compound & symmetry & case & theory & remark & result \\
\hline
amorphous SiO2 with 4.1 OH per nm² & - & reaction O-H* + Hf(OiPr)4 → O-Hf(OiPr)3* + iPrOH (Hf(OiPr)4 = tetraisopropoxohafnium) at a full inhibitor layer of bis(dimethylamino)dimethylsilane (bound by SiMe2(NMe2)2 + H* → SiC4H12N* + C2H7N; 2.1 per nm²), 1.45 nm² cell & rev-vdW-DF2//r²SCAN+rVV10 & not checked against measurements; an unconfirmed saddle; one patch of a glass that a learned potential made; the slab has a lower form & E$_{TS}$ relative to the separated reactants 0.08 eV; energy barrier with respect to the adsorbed state 0.99 eV; ΔE‡ shift of the TS level by the inhibitor (inhibited − uninhibited, best site on each) 1.25 eV \\
amorphous In-Ga-Zn-O (In:Ga:Zn = 5:1:3) & - & Zn atom (bonded to 4 O at 1.92 to 2.18 Å), defect-free, quenched sample 2 & r²SCAN with semicore states & such values missed their lab check; a learned potential made the glass & electric quadrupole interaction constant C_Q(⁶⁷Zn) 34.4 MHz \\
OH-terminated amorphous HfO$_{2}$ (6.7 OH nm⁻²) & - & reaction O-H* + BCl3 → O-BCl2* + HCl, 1.19 nm² cell, gas at 10 Pa & transition-state theory on ωB97M-V//r²SCAN+rVV10 & r2SCAN+rVV10 missed its lab check on sticking probabilities; includes a surface proton's move; one patch of a glass that a learned potential made; the adsorbed product is no minimum; the products lie above the transition state; the saddle covers only an earlier part of the step; with estimated vibrations & log10 of net reaction events per site per second at 150 °C, disregarding competing reactions 3.7; log10 of net reaction events per site per second at 250 °C, disregarding competing reactions 4.3; log10 of net reaction events per site per second at 350 °C, disregarding competing reactions 4.3; log10 of net reaction events per site per second at 450 °C, disregarding competing reactions 4.3 \\
aqueous conversion of [Fe(C6H5O7)(OH)(H2O)2]⁻ (octahedral, sextet, ligand bound by 1 alcohol O and 2 carboxyl O, protonated at carboxyl O) to [Fe(C6H5O7)(OH)(H2O)2]⁻ (octahedral, sextet, ligand bound by 1 alcohol OH and 2 carboxyl O, protonated at coordinated alcohol O) & - & ligand, in any protonation state: citrate & LC-ωPBE-D3(BJ)/SMD//B3LYP-D4 with no outer waters & not checked against measurements & standard free energy change ΔG° at 25 °C 4.0 kJ/mol \\
cubic ZrC (zirconium carbide) & Fm$\bar{3}$m & vacancy-mediated migration of Ru, on C's site, paired with a vacancy of C, rich limits set by the pure elements or spontaneous vacancies, ignoring other compounds & RPBE on r²SCAN geometries & the same calculation in r2SCAN missed its lab check; diffusion in real samples may be far faster & diffusion activation energy at the equilibrium vacancy concentration under Zr-rich conditions 1.51 eV; diffusion activation energy at the equilibrium vacancy concentration under C-rich conditions 2.38 eV \\
amorphous Ga-Zn oxide (Ga:Zn = 1:1) & - & O atom (bonded to 2 Ga and 1 Zn; 3.44 Å from the defect) at interstitial H (charge -1; as H on metal; nearest metals Zn at 1.6 Å, Ga at 2.2 Å, Ga at 2.4 Å, Ga at 2.9 Å and Ga at 3.0 Å) & r2SCAN & such values missed their lab check; a learned potential made the glass; usually not the lowest form at this charge & ¹⁷O NMR quadrupolar coupling parameter C_Q 4.79 MHz; quadrupolar asymmetry parameter η$_{Q}$ 0.55 \\
clean (0001) surface of ruthenium & - & reaction Ta(NMe2)5 → Ta(NMe2)4* + NMe2* (Ta(NMe2)5 = pentakis(dimethylamido)tantalum) at a full inhibitor layer of aniline (bound by aniline → C6H6N* + ½ H2; 1.9 per nm²), 1.57 nm² cell & r²SCAN+rVV10 & not checked against measurements; a product has no bond to the surface, and might desorb & ΔE$_{rxn}$ (separated reactants → adsorbed products) -0.59 eV \\
(OH + H)/Si(100)-(2×1) with one pair on every dimer and all pairs oriented alike along the row & - & band of the Hf-O stretch of O bonded to Hf and Si (mixed with the motion of the slab's own bonds; Si-O stretch of O bonded to Hf and Si; one mode per cell) at the reacting site after the step O-H* + HfCl4 → O-HfCl3* + HCl, 1.2 nm² cell & rev-vdW-DF2 & not checked against measurements; the product may have lower forms; less sure, as it couples to atoms that were held & I$_{IR}$ per cell (E ⊥ surface) 2.1 km/mol \\